Computed values

HInSSe in Cmc21, no. 36 | r2SCAN with spin-orbit coupling | r2SCAN+SOC band gap 1.80 eV
InTeI in P3m1 | r2SCAN with spin-orbit coupling | r2SCAN+SOC band gap 1.08 eV
Ge3Se2Br2 in P21 | r2SCAN with spin-orbit coupling | r2SCAN+SOC band gap 1.23 eV
Hg3PCl3 in P-3m1 | r2SCAN with spin-orbit coupling | r2SCAN+SOC band gap 1.85 eV